{"compound": "a Si vacancy with added 2 H near the interface of nitrided SiO2 on 4H-SiC(11-20)", "system": "2.2 Å into the 4H-SiC from interface 1", "method": "r2SCAN", "remark": "one site in one model; the same calculation in HSE06 missed its lab check", "(-1/-2) charge transition level above the VBM of 4H-SiC [eV]": 1.87}